Relaxed structures from a DFT study of interstitial H near the interface of amorphous Al2O3 on amorphous SiO2

They can include metastable forms and reference structures, such as a clean host or a free molecule. Learned potentials proposed many of the starting structures, and made any amorphous part.

A periodic cell (Al52HO148Si35, charge -1), relaxed in r2SCAN:
236
Lattice="11 0 0 0 11 0 0 0 24.3453" pbc="T T T"
Al 2.384 8.41 0.043
Al 5.335 0.991 0.127
Al 2.492 2.917 0.141
O 2.868 6.342 0.203
Si 7.121 7.43 0.246
O 4.191 8.685 0.341
O 1.042 1.952 0.36
Si 8.888 5.16 0.409
O 4.068 2.166 0.5
Al 5.986 4.834 0.58
O 2.405 10.294 0.583
Al 0.9 0.21 0.747
Al 10.509 2.808 0.841
O 7.636 4.354 1.125
O 9.428 1.536 1.162
O 6.058 6.557 1.173
Al 9.842 7.767 1.249
O 8.086 8.323 1.244
O 9.527 6.042 1.648
Al 3.852 9.985 1.614
O 5.136 0.188 1.731
O 1.869 8.008 1.694
O 2.629 3.71 1.762
Al 2.378 6.324 1.946
O 5.423 4.122 2.067
Al 4.163 2.96 2.174
O 10.905 3.536 2.396
O 0.629 10.86 2.489
Al 8.506 1.278 2.565
O 10.521 8.535 2.613
Al 7.4 9.099 2.841
O 7.497 10.843 2.779
O 1.158 5.538 2.913
Al 5.414 6.788 2.924
O 5.775 8.485 2.92
Al 1.265 9.186 2.891
Al 7.125 4.123 2.998
Al 10.304 5.145 2.992
O 7.08 2.283 3.08
Al 1.506 3.7 3.196
O 3.669 6.446 3.207
O 3.068 9.873 3.175
Al 5.925 0.874 3.251
O 4.42 2.007 3.621
O 8.75 4.394 3.685
Al 0.327 0.883 3.894
O 1.664 2.006 3.873
O 6.36 5.622 3.91
O 9.611 1.38 3.952
O 8.376 8.357 4.071
O 10.182 6.26 4.335
Al 10.207 7.991 4.346
O 2.747 4.092 4.435
O 1.011 8.508 4.514
Al 3.87 10.28 4.681
O 5.553 10.835 4.659
Al 3.022 5.767 4.845
Al 3.163 2.355 4.983
Al 9.44 2.373 5.418
O 10.894 3.343 5.402
Al 9.148 5.19 5.365
O 0.265 10.896 5.408
O 3.009 0.544 5.574
O 3.575 8.793 5.601
O 4.432 5.707 5.826
Al 6.239 5.941 5.754
Al 7.924 8.208 5.807
O 8.006 6.38 5.992
Al 1.887 8.302 5.99
O 8.399 3.641 6.058
O 6.126 7.738 6.129
O 7.992 10.049 6.071
Al 6.53 0.038 6.196
O 2.016 6.579 6.223
O 9.857 8.399 6.15
Al 9.719 10.395 6.424
Al 1.6 0.169 6.543
O 6.583 1.679 6.565
O 9.534 1.216 6.724
O 3.551 2.96 6.665
O 10.3 5.481 6.752
Al 4.76 8.531 6.865
Al 0.033 3.943 7.026
O 6.13 4.593 7.013
Al 7.135 3.167 7.154
O 5.635 10.006 7.234
Al 4.368 4.543 7.277
O 1.703 9.544 7.305
O 1.292 1.456 7.681
O 1.598 4.232 7.685
Al 9.865 6.835 7.766
Al 1.873 5.927 8.061
O 10.145 10.464 8.172
Al 10.537 1.302 8.324
Al 2.558 2.8 8.257
O 10.157 3.103 8.356
O 3.63 5.853 8.366
O 8.752 8.096 8.499
O 4.035 8.774 8.479
O 0.451 6.912 8.595
O 8.707 5.669 8.785
O 4.303 3.554 8.947
Al 2.478 9.459 8.931
O 7.388 3.272 8.954
Al 5.739 9.602 8.977
Al 8.969 9.685 9.222
O 7.355 10.376 9.308
Al 9.013 4.017 9.355
Al 7.737 6.986 9.427
O 6.222 7.918 9.621
O 5.084 0.094 9.714
Al 5.855 3.62 9.837
O 1.945 2.742 9.939
O 2.474 10.904 9.932
O 1.83 5.446 10.105
O 1.975 8.258 10.112
O 10.863 1.03 10.164
Al 3.766 5.317 10.161
O 5.641 5.265 10.403
Al 6.696 0.622 10.51
Al 0.776 6.904 10.483
Al 1.611 1.258 10.812
O 9.551 9.867 10.832
O 8.319 1.218 10.906
O 9.837 4.122 10.89
O 5.938 2.363 11.096
O 4.029 6.881 11.119
O 10.208 7.249 11.085
Al 4.043 10.815 11.105
Si 9.682 0.414 11.194
O 7.731 6.726 11.158
Al 5.862 6.968 11.242
Al 1.565 3.99 11.313
Si 2.913 8.007 11.483
O 3.394 4.112 11.646
O 3.65 9.322 11.893
O 5.838 10.874 11.939
O 3.107 0.963 12.067
Si 9.03 7.057 12.137
O 0.974 2.36 12.198
O 7.634 3.926 12.189
O 1.679 7.27 12.22
Si 9.21 4.266 12.378
Si 6.469 2.926 12.586
O 1.041 4.987 12.641
O 10.21 0.622 12.707
O 6.011 7.773 12.808
O 9.238 5.731 13.022
O 8.584 8.232 13.151
Si 10.818 2.007 13.314
O 5.348 3.819 13.32
Si 3.734 4.011 13.263
O 9.759 3.189 13.419
Si 6.121 0.219 13.497
O 6.901 1.654 13.496
Si 3.267 1.089 13.701
Si 1.718 6.173 13.662
Si 7.094 8.399 13.811
O 3.146 2.667 13.998
O 3.15 5.288 14.009
O 6.921 10.003 14.146
O 4.683 0.478 14.181
H 2.346 7.352 14.375
O 2.165 0.192 14.46
O 0.375 6.194 14.663
O 0.175 1.717 14.857
O 7.06 7.711 15.279
Si 1.077 0.602 15.585
Si 10.856 6.471 16.124
O 0.256 10.334 16.113
O 10.268 7.973 16.403
O 9.655 5.434 16.501
O 1.815 1.269 16.839
Si 6.808 7.864 16.857
O 1.049 6.254 17.201
O 5.319 7.33 17.197
Si 10.644 9.315 17.209
O 7.018 9.448 17.298
O 8.091 1.22 17.611
O 1.688 3.73 17.65
O 7.697 6.772 17.659
Si 8.746 5.562 17.827
O 3.132 8.354 17.911
O 9.401 10.004 17.968
Si 7.92 10.607 18.05
Si 1.852 2.212 18.123
O 8.097 4.056 18.056
Si 1.792 5.247 18.188
O 3.345 5.714 18.223
Si 4.144 7.133 18.251
O 0.639 8.976 18.432
Si 7.951 2.535 18.623
O 3.283 1.992 18.86
O 9.676 6.118 19.044
Si 2.129 8.998 18.99
O 0.728 1.74 19.22
O 6.473 2.277 19.273
O 2.552 10.511 19.281
O 7.27 10.759 19.545
O 1.062 5.247 19.653
O 4.657 7.264 19.807
Si 3.301 0.772 19.928
O 9.02 2.407 19.864
O 4.801 0.364 20.229
Si 6.305 0.919 20.164
Si 10.643 5.739 20.284
O 2.283 8.112 20.344
Si 0.782 1.389 20.816
Si 3.625 7.52 21.039
O 9.717 4.679 21.074
O 2.369 1.231 21.202
Si 9.553 3.114 21.236
O 10.971 0.077 21.271
O 10.991 6.797 21.425
O 0.038 2.575 21.618
O 6.613 1.284 21.677
O 3.345 6.198 21.914
O 4.295 8.62 22.024
O 9.915 8.956 22.136
O 8.522 2.835 22.447
Si 10.114 10.499 22.537
Si 0.013 7.86 22.625
O 8.688 0.224 22.732
Si 7.704 1.493 22.833
O 1.523 8.358 22.918
O 2.481 4.071 23.243
Si 3.414 5.373 23.3
Si 5.04 9.142 23.327
O 5.095 10.715 23.36
O 6.464 8.374 23.495
O 4.95 4.924 23.591
O 8.001 6.246 23.875
O 10.854 10.512 23.954
O 10.502 7.369 24.079
O 6.871 1.707 24.195
O 9.999 4.179 24.216

A periodic cell (Al52HO148Si35, charge +1), relaxed in r2SCAN:
236
Lattice="11 0 0 0 11 0 0 0 24.3453" pbc="T T T"
Al 2.385 8.402 0.04
Al 5.352 1.001 0.136
Al 2.5 2.911 0.141
O 2.874 6.342 0.195
Si 7.123 7.416 0.24
O 1.047 1.954 0.367
Si 8.9 5.155 0.413
O 4.189 8.704 0.356
O 4.076 2.165 0.514
Al 6 4.814 0.584
O 2.372 10.288 0.598
Al 0.87 0.215 0.746
Al 10.518 2.811 0.842
O 7.652 4.348 1.143
O 9.446 1.535 1.176
O 6.069 6.543 1.178
Al 9.844 7.763 1.219
O 8.085 8.312 1.241
Al 3.828 10.009 1.608
O 5.13 0.19 1.743
O 9.543 6.041 1.651
O 1.858 7.991 1.693
O 2.637 3.712 1.769
Al 2.382 6.31 1.927
O 5.437 4.115 2.085
Al 4.171 2.953 2.183
O 10.918 3.547 2.401
O 0.61 10.865 2.498
Al 8.501 1.266 2.557
O 10.504 8.534 2.591
Al 7.405 9.095 2.819
O 7.488 10.837 2.781
Al 5.438 6.775 2.912
Al 1.248 9.192 2.859
Al 7.131 4.107 2.998
Al 10.32 5.15 2.993
O 1.196 5.54 2.972
O 5.796 8.464 2.961
O 7.082 2.271 3.106
Al 1.517 3.681 3.196
O 3.693 6.432 3.173
O 3.059 9.869 3.181
Al 5.923 0.861 3.26
O 4.414 1.993 3.638
O 8.759 4.377 3.698
Al 0.31 0.876 3.909
O 1.652 1.992 3.897
O 6.37 5.616 3.942
O 9.589 1.354 3.964
O 8.374 8.391 4.088
O 10.153 6.273 4.329
Al 10.182 8.002 4.318
O 2.764 4.062 4.442
O 0.959 8.565 4.504
Al 3.858 10.285 4.681
O 5.542 10.836 4.69
Al 3.029 5.753 4.751
Al 3.154 2.335 4.989
Al 9.118 5.192 5.341
Al 9.395 2.374 5.399
O 10.869 3.303 5.417
O 0.232 10.902 5.452
O 2.991 0.533 5.608
O 3.548 8.804 5.623
O 4.39 5.712 5.828
Al 6.212 5.939 5.766
Al 7.868 8.224 5.793
Al 1.858 8.337 5.947
O 8.005 6.398 6.039
O 8.364 3.65 6.07
O 1.977 6.593 6.085
O 7.955 10.041 6.123
Al 6.482 0.033 6.238
O 6.092 7.726 6.171
O 9.828 8.351 6.183
Al 9.68 10.43 6.432
Al 1.58 0.157 6.574
O 9.476 1.237 6.738
O 6.529 1.667 6.653
O 3.516 2.961 6.704
O 10.297 5.475 6.724
Al 4.71 8.514 6.899
Al 10.963 3.916 7.025
O 6.088 4.602 7.047
Al 7.103 3.171 7.166
Al 4.322 4.554 7.267
O 1.667 9.513 7.344
O 5.578 9.986 7.273
Al 9.783 6.918 7.573
O 1.255 1.446 7.713
O 1.527 4.236 7.697
Al 1.816 5.952 7.768
Al 2.491 2.801 8.245
O 10.106 10.478 8.183
Al 10.487 1.307 8.326
O 3.499 5.884 8.341
O 10.123 3.103 8.386
O 0.453 6.97 8.434
O 8.743 8.114 8.52
O 3.969 8.737 8.548
O 8.716 5.693 8.763
O 7.359 3.299 8.976
O 4.231 3.644 9.005
Al 2.397 9.391 8.993
Al 5.69 9.601 9.008
Al 8.917 9.709 9.22
O 7.301 10.379 9.339
Al 8.983 4.045 9.351
Al 7.728 6.992 9.404
O 5.029 0.111 9.72
O 6.193 7.901 9.651
Al 5.828 3.649 9.841
O 1.915 2.718 9.945
O 2.398 10.835 9.994
Al 3.689 5.289 10.113
O 10.809 1.029 10.182
O 1.728 5.444 10.23
Al 0.638 6.844 10.192
O 1.867 8.192 10.331
O 5.596 5.286 10.421
Al 6.648 0.637 10.519
Al 1.55 1.232 10.816
O 9.515 9.85 10.832
O 9.799 4.158 10.902
O 8.272 1.208 10.953
O 5.892 2.395 11.109
O 7.796 6.735 11.14
Al 4.007 10.842 11.117
Si 9.635 0.397 11.21
O 3.961 6.813 11.196
Al 5.871 6.938 11.244
Al 1.486 3.936 11.282
O 10.369 7.247 11.252
Si 2.96 7.998 11.554
O 3.294 4.127 11.707
O 3.652 9.334 11.919
O 5.778 10.909 11.948
O 3.058 0.976 12.083
O 0.918 2.368 12.203
O 7.577 3.971 12.209
Si 9.058 7.059 12.161
Si 9.156 4.272 12.389
Si 6.429 2.945 12.597
O 0.899 4.956 12.641
O 10.191 0.59 12.721
O 6.015 7.749 12.799
O 2.021 7.456 12.903
O 9.252 5.73 13.061
O 8.59 8.236 13.158
Si 10.764 1.988 13.323
O 5.31 3.857 13.337
Si 3.71 3.988 13.285
O 9.702 3.172 13.406
H 1.553 8.17 13.369
Si 6.08 0.232 13.509
O 6.845 1.678 13.514
Si 3.223 1.087 13.719
Si 1.622 5.868 13.684
Si 7.089 8.4 13.812
O 3.1 2.675 14.03
O 3.087 5.293 14.069
O 6.893 10.006 14.117
O 4.637 0.48 14.197
O 2.104 0.181 14.446
O 0.688 6.48 14.805
O 0.154 1.747 14.86
O 7.046 7.716 15.271
Si 1.053 0.637 15.609
O 0.226 10.38 16.147
Si 10.963 6.54 16.265
O 9.792 5.443 16.444
O 10.332 8.014 16.452
O 1.855 1.314 16.805
Si 6.862 7.837 16.87
O 5.392 7.274 17.241
O 1.145 6.28 17.308
O 7.08 9.414 17.316
Si 10.672 9.363 17.282
O 8.139 1.187 17.608
O 7.8 6.729 17.583
O 1.706 3.74 17.663
Si 8.834 5.512 17.774
O 3.188 8.297 17.904
O 8.191 4.011 17.959
Si 1.873 2.215 18.131
O 9.43 9.988 18.068
Si 7.943 10.593 18.093
Si 1.866 5.222 18.282
O 3.422 5.671 18.288
Si 4.214 7.1 18.301
O 0.714 9.002 18.44
Si 7.999 2.517 18.601
O 3.297 2.007 18.87
O 9.769 6.051 18.989
Si 2.211 8.989 18.985
O 0.739 1.691 19.187
O 6.511 2.291 19.235
O 2.657 10.501 19.219
O 7.271 10.772 19.566
O 1.115 5.2 19.723
O 4.716 7.273 19.847
Si 3.328 0.773 19.926
O 9.046 2.421 19.859
Si 6.327 0.962 20.17
O 4.828 0.407 20.257
Si 10.673 5.715 20.297
O 2.33 8.11 20.339
Si 0.781 1.379 20.8
O 9.705 4.693 21.083
Si 3.66 7.524 21.064
O 2.361 1.179 21.185
Si 9.585 3.119 21.237
O 10.917 0.111 21.275
O 0.005 6.815 21.394
O 0.095 2.619 21.565
O 6.633 1.365 21.673
O 3.37 6.194 21.918
O 4.291 8.639 22.046
O 9.916 8.953 22.122
O 8.603 2.797 22.474
Si 10.082 10.494 22.539
Si 0.019 7.863 22.61
O 8.638 0.179 22.751
Si 7.718 1.495 22.847
O 1.526 8.36 22.912
O 2.488 4.066 23.245
Si 3.427 5.363 23.3
Si 5.049 9.153 23.344
O 5.125 10.725 23.37
O 6.46 8.362 23.499
O 4.958 4.909 23.604
O 8.003 6.23 23.878
O 10.83 10.51 23.954
O 10.503 7.35 24.056
O 6.884 1.729 24.209
O 10.016 4.183 24.223

A periodic cell (Al52HO148Si35, charge +1), relaxed in r2SCAN:
236
Lattice="11 0 0 0 11 0 0 0 24.3453" pbc="T T T"
Al 2.381 8.402 0.038
Al 5.343 0.995 0.137
Al 2.498 2.911 0.139
O 2.868 6.339 0.188
Si 7.123 7.415 0.239
O 1.046 1.952 0.368
Si 8.898 5.152 0.409
O 4.187 8.695 0.354
O 4.072 2.164 0.513
Al 5.997 4.814 0.582
O 2.376 10.285 0.597
Al 0.875 0.212 0.749
Al 10.516 2.809 0.84
O 7.649 4.346 1.139
O 9.441 1.535 1.17
O 6.066 6.542 1.173
Al 9.843 7.76 1.221
O 8.085 8.31 1.241
O 9.541 6.037 1.648
Al 3.83 9.999 1.611
O 5.127 0.186 1.742
O 1.856 7.989 1.69
O 2.634 3.716 1.765
Al 2.379 6.306 1.923
O 5.434 4.114 2.081
Al 4.166 2.956 2.181
O 10.915 3.546 2.397
O 0.611 10.861 2.498
Al 8.499 1.266 2.554
O 10.503 8.531 2.593
Al 7.402 9.095 2.819
O 7.486 10.837 2.778
Al 5.434 6.775 2.907
Al 1.247 9.187 2.862
Al 7.128 4.108 2.996
Al 10.316 5.148 2.993
O 1.19 5.54 2.969
O 5.792 8.466 2.952
O 7.08 2.271 3.103
Al 1.512 3.682 3.193
O 3.688 6.432 3.168
O 3.057 9.866 3.181
Al 5.921 0.861 3.256
O 4.41 1.993 3.633
O 8.757 4.374 3.697
Al 0.312 0.873 3.908
O 1.649 1.993 3.893
O 6.367 5.617 3.934
O 9.592 1.356 3.957
O 8.372 8.393 4.088
O 10.15 6.273 4.326
Al 10.18 8.002 4.32
O 2.761 4.063 4.435
O 0.958 8.562 4.506
Al 3.022 5.755 4.75
Al 3.854 10.287 4.681
O 5.539 10.837 4.683
Al 3.15 2.337 4.985
Al 9.113 5.199 5.342
Al 9.394 2.385 5.386
O 10.867 3.318 5.41
O 0.236 10.902 5.452
O 2.988 0.535 5.607
O 3.543 8.807 5.623
O 4.391 5.706 5.814
Al 6.208 5.943 5.761
Al 7.866 8.223 5.795
O 7.993 6.398 6.026
Al 1.855 8.336 5.953
O 8.362 3.654 6.068
O 1.977 6.592 6.091
O 7.954 10.043 6.118
Al 6.484 0.039 6.227
O 6.086 7.732 6.169
O 9.828 8.354 6.183
Al 9.68 10.429 6.422
Al 1.582 0.156 6.58
O 6.527 1.672 6.644
O 9.473 1.24 6.72
O 3.511 2.964 6.696
O 10.287 5.486 6.727
Al 4.708 8.524 6.896
Al 10.964 3.931 7.018
O 6.087 4.606 7.048
Al 7.101 3.174 7.162
Al 4.319 4.558 7.257
O 1.667 9.514 7.35
O 5.576 10.001 7.264
Al 9.798 6.928 7.593
O 1.254 1.446 7.721
O 1.527 4.242 7.693
Al 1.822 5.959 7.786
Al 2.496 2.816 8.243
O 10.101 10.487 8.175
Al 10.473 1.315 8.303
O 3.515 5.897 8.324
O 10.115 3.109 8.369
O 0.46 6.974 8.445
O 8.736 8.122 8.514
O 3.976 8.759 8.542
O 8.71 5.697 8.768
O 7.355 3.288 8.977
O 4.221 3.643 8.991
Al 2.393 9.373 9.005
Al 5.69 9.613 8.995
Al 8.904 9.719 9.203
Al 8.982 4.05 9.346
O 7.298 10.429 9.312
Al 7.731 6.999 9.415
O 6.214 7.939 9.646
O 5.017 0.107 9.739
Al 5.814 3.668 9.821
O 1.903 2.725 9.945
O 2.38 10.841 10.008
Al 3.698 5.352 10.11
O 10.762 1.045 10.178
O 1.752 5.453 10.208
Al 0.673 6.872 10.217
O 1.881 8.211 10.316
O 5.604 5.304 10.399
Al 6.631 0.664 10.497
Al 1.501 1.236 10.769
O 9.48 9.855 10.824
O 9.811 4.128 10.89
O 8.23 1.203 11.028
O 5.876 2.422 11.112
O 3.994 6.879 11.137
Al 3.964 10.795 11.098
Si 9.606 0.394 11.219
O 7.769 6.74 11.153
Al 5.851 6.979 11.232
O 10.32 7.234 11.177
Al 1.51 3.954 11.28
Si 2.901 7.972 11.637
O 3.31 4.139 11.704
O 3.638 9.326 11.947
O 5.794 10.912 11.956
O 3.14 0.995 12.09
Si 9.061 7.054 12.143
O 0.968 2.304 12.225
O 7.615 3.953 12.213
Si 9.197 4.267 12.384
Si 6.406 3.01 12.582
O 0.885 4.895 12.642
O 10.177 0.578 12.726
O 1.962 7.348 12.773
O 6.019 7.789 12.803
O 9.261 5.729 13.046
O 8.606 8.232 13.155
Si 10.775 1.967 13.319
O 5.332 3.974 13.314
Si 3.722 4.077 13.284
O 9.724 3.156 13.405
Si 6.192 0.223 13.462
O 6.717 1.738 13.569
Si 1.601 5.965 13.582
Si 3.162 1.15 13.684
Si 7.119 8.379 13.812
O 3.238 2.693 14.055
O 3.045 5.315 14.07
O 6.929 10.011 14.15
O 4.637 0.352 14.256
O 2.179 0.206 14.516
O 0.636 6.406 14.773
O 0.176 1.718 14.854
H 4.401 10.622 14.851
O 7.055 7.721 15.278
Si 1.052 0.63 15.647
Si 10.95 6.519 16.216
O 0.248 10.358 16.156
O 10.311 7.994 16.439
O 9.768 5.434 16.453
O 1.84 1.315 16.843
Si 6.865 7.841 16.878
O 5.379 7.308 17.226
O 1.121 6.288 17.291
Si 10.669 9.328 17.274
O 7.072 9.43 17.304
O 8.139 1.19 17.614
O 7.782 6.73 17.602
O 1.724 3.752 17.663
Si 8.828 5.516 17.785
O 3.198 8.349 17.912
O 8.176 4.015 17.98
O 9.431 9.982 18.051
Si 7.951 10.594 18.095
Si 1.873 2.237 18.159
Si 1.855 5.246 18.262
O 3.409 5.707 18.27
Si 4.206 7.128 18.294
O 0.702 8.976 18.443
Si 7.995 2.519 18.616
O 3.303 2.005 18.88
O 9.755 6.061 19.001
Si 2.194 8.997 18.999
O 0.74 1.738 19.223
O 6.505 2.276 19.242
O 2.605 10.517 19.255
O 7.276 10.762 19.567
O 1.113 5.215 19.71
O 4.718 7.281 19.838
Si 3.321 0.776 19.945
O 9.041 2.417 19.871
O 4.823 0.38 20.238
Si 6.323 0.944 20.173
Si 10.674 5.723 20.295
O 2.33 8.101 20.338
Si 0.786 1.389 20.829
O 9.721 4.69 21.083
Si 3.664 7.519 21.061
O 2.372 1.211 21.207
O 10.953 0.09 21.275
Si 9.57 3.122 21.252
O 0.002 6.821 21.394
O 0.063 2.594 21.617
O 6.617 1.339 21.679
O 3.375 6.188 21.91
O 4.292 8.633 22.044
O 9.909 8.957 22.129
O 8.55 2.833 22.465
Si 10.096 10.498 22.538
Si 0.015 7.866 22.612
O 8.665 0.216 22.73
Si 7.708 1.504 22.845
O 1.523 8.364 22.91
O 2.486 4.063 23.239
Si 3.425 5.359 23.296
Si 5.046 9.148 23.345
O 5.112 10.721 23.369
O 6.461 8.364 23.499
O 4.955 4.905 23.601
O 8.003 6.23 23.875
O 10.833 10.51 23.957
O 10.502 7.351 24.057
O 6.878 1.718 24.21
O 10.012 4.178 24.217

A periodic cell (Al52HO148Si35, charge -1), relaxed in r2SCAN:
236
Lattice="11 0 0 0 11 0 0 0 24.3453" pbc="T T T"
Al 5.343 0.998 0.134
Al 2.489 2.915 0.137
Al 2.382 8.434 0.05
O 2.877 6.348 0.212
Si 7.119 7.427 0.258
O 4.189 8.707 0.344
O 1.035 1.956 0.36
Si 8.88 5.157 0.415
O 4.067 2.165 0.496
Al 5.982 4.833 0.593
O 2.397 10.31 0.586
Al 0.885 0.216 0.767
Al 10.502 2.807 0.85
O 7.63 4.348 1.128
O 9.427 1.53 1.17
O 6.058 6.554 1.186
O 8.086 8.325 1.247
Al 9.841 7.768 1.254
O 9.517 6.046 1.647
Al 3.842 10 1.623
O 5.136 0.191 1.732
O 2.63 3.713 1.749
O 1.872 8.022 1.698
Al 2.381 6.338 1.954
O 5.418 4.12 2.076
Al 4.157 2.956 2.175
O 10.894 3.532 2.405
O 0.618 10.859 2.506
Al 8.505 1.27 2.576
O 10.523 8.526 2.622
Al 7.398 9.095 2.849
O 7.493 10.837 2.784
O 1.143 5.541 2.88
Al 5.413 6.786 2.943
O 5.775 8.479 2.926
Al 1.26 9.187 2.909
Al 7.114 4.113 3.009
Al 10.298 5.147 2.985
O 7.075 2.276 3.08
Al 1.507 3.705 3.174
O 3.665 6.45 3.224
O 3.06 9.877 3.18
Al 5.919 0.87 3.262
O 4.416 2.002 3.619
O 8.742 4.395 3.676
O 1.669 2.007 3.839
Al 0.327 0.891 3.921
O 6.346 5.61 3.934
O 9.6 1.362 3.967
O 8.372 8.335 4.068
O 10.177 6.242 4.339
O 2.739 4.102 4.413
Al 10.207 7.973 4.353
O 1.01 8.494 4.527
Al 3.861 10.277 4.69
O 5.546 10.823 4.663
Al 3.033 5.761 4.866
Al 3.142 2.351 4.969
O 10.917 3.232 5.45
Al 9.122 5.163 5.353
O 0.261 10.89 5.429
Al 9.428 2.327 5.453
O 2.99 0.54 5.568
O 3.578 8.779 5.593
Al 6.227 5.929 5.783
Al 7.914 8.194 5.802
O 4.419 5.703 5.877
O 8.377 3.61 6.044
O 8.006 6.366 6.013
Al 1.89 8.302 6.01
O 6.122 7.729 6.131
O 7.986 10.026 6.069
Al 6.526 0.019 6.203
O 2.022 6.573 6.238
O 9.845 8.37 6.151
Al 9.716 10.367 6.436
O 6.57 1.663 6.546
Al 1.606 0.145 6.573
O 3.508 2.965 6.629
O 10.279 5.411 6.719
O 9.498 1.176 6.758
Al 4.754 8.53 6.868
Al 0.034 3.894 7.049
O 6.125 4.579 7.026
Al 7.115 3.142 7.16
O 5.632 9.997 7.248
Al 4.363 4.501 7.314
O 1.731 9.53 7.319
O 1.282 1.437 7.702
O 1.588 4.213 7.729
Al 9.821 6.774 7.714
Al 1.872 5.918 8.04
O 10.144 10.425 8.181
Al 10.527 1.264 8.339
Al 2.574 2.769 8.259
O 10.138 3.066 8.379
O 3.608 5.788 8.456
O 0.392 6.802 8.547
O 8.761 8.054 8.508
O 4.054 8.728 8.49
O 8.677 5.624 8.768
O 4.323 3.398 8.873
O 7.349 3.239 8.968
Al 2.47 9.379 9.012
Al 5.724 9.558 8.994
Al 8.962 9.649 9.221
O 7.348 10.339 9.314
Al 8.971 3.975 9.354
Al 7.754 6.952 9.438
O 6.239 7.87 9.66
O 5.085 0.035 9.762
Al 5.791 3.591 9.834
O 1.924 2.714 9.94
O 2.501 10.903 9.934
O 1.846 8.272 10.089
O 10.844 0.98 10.178
O 1.8 5.476 10.221
Al 3.697 5.482 10.305
O 5.578 5.245 10.412
Al 0.792 7 10.358
Al 6.683 0.578 10.535
Al 1.605 1.209 10.802
O 9.513 9.813 10.842
O 8.302 1.182 10.937
O 9.746 4.082 10.907
O 5.907 2.376 11.137
Al 3.995 10.758 11.12
Si 9.661 0.359 11.204
Al 1.503 3.928 11.249
O 7.802 6.69 11.178
O 10.322 7.193 11.211
Al 5.93 6.939 11.272
O 4.114 6.864 11.428
O 3.297 4.129 11.714
O 3.579 9.348 11.995
O 5.852 10.862 11.98
O 3.127 0.976 12.079
O 0.946 2.301 12.19
Si 9.089 7.024 12.185
O 7.564 3.981 12.279
Si 9.16 4.236 12.407
Si 3.368 7.879 12.519
Si 6.405 2.956 12.62
O 0.81 4.819 12.614
O 1.852 7.223 12.627
O 10.189 0.555 12.723
O 6.125 7.844 12.784
O 9.257 5.693 13.088
O 8.672 8.213 13.201
Si 10.784 1.953 13.299
Si 3.662 3.981 13.309
O 9.698 3.114 13.41
O 5.274 3.862 13.361
Si 6.126 0.231 13.525
O 6.842 1.699 13.547
Si 1.527 5.894 13.535
Si 3.269 1.051 13.709
Si 7.18 8.447 13.825
H 3.868 7.75 13.889
O 3.116 2.631 14.047
O 2.96 5.239 14.066
O 4.679 0.447 14.22
O 6.992 10.046 14.171
O 2.159 0.155 14.466
O 0.174 1.709 14.845
O 0.594 6.366 14.754
O 7.078 7.736 15.283
Si 1.081 0.609 15.582
O 0.253 10.359 16.147
Si 10.938 6.512 16.196
O 10.313 7.99 16.442
O 9.751 5.439 16.473
O 1.837 1.294 16.816
Si 6.851 7.853 16.866
O 5.373 7.294 17.229
O 1.109 6.278 17.278
Si 10.672 9.34 17.251
O 7.055 9.43 17.331
O 8.135 1.202 17.613
O 7.766 6.748 17.622
O 1.696 3.738 17.668
Si 8.814 5.54 17.796
O 3.173 8.318 17.912
O 8.168 4.035 18.003
O 9.427 9.989 18.031
Si 1.865 2.21 18.118
Si 7.946 10.599 18.078
Si 1.839 5.236 18.247
O 3.397 5.686 18.266
Si 4.194 7.11 18.283
O 0.688 8.989 18.447
Si 7.995 2.528 18.608
O 3.295 2.001 18.858
O 9.739 6.085 19.021
Si 2.183 8.99 18.989
O 0.742 1.707 19.201
O 6.508 2.292 19.246
O 2.625 10.502 19.247
O 7.287 10.775 19.564
O 1.102 5.225 19.703
O 4.697 7.264 19.835
Si 3.325 0.776 19.92
O 9.046 2.417 19.863
O 4.828 0.398 20.235
Si 6.33 0.952 20.165
Si 10.669 5.73 20.3
O 2.317 8.111 20.345
Si 0.793 1.386 20.807
O 9.716 4.689 21.082
Si 3.652 7.525 21.059
O 2.377 1.204 21.189
Si 9.582 3.119 21.239
O 10.95 0.104 21.281
O 0.002 6.806 21.425
O 0.085 2.608 21.585
O 6.634 1.343 21.67
O 3.361 6.204 21.927
O 4.305 8.639 22.03
O 9.927 8.96 22.127
O 8.581 2.809 22.463
Si 10.105 10.501 22.546
Si 0.021 7.867 22.631
O 8.664 0.198 22.741
Si 7.716 1.495 22.844
O 1.532 8.364 22.918
O 2.483 4.076 23.241
Si 3.419 5.375 23.314
Si 5.05 9.155 23.338
O 5.126 10.727 23.355
O 6.462 8.368 23.504
O 4.954 4.921 23.598
O 7.997 6.245 23.878
O 10.85 10.517 23.959
O 10.505 7.381 24.081
O 6.876 1.722 24.197
O 9.996 4.181 24.225
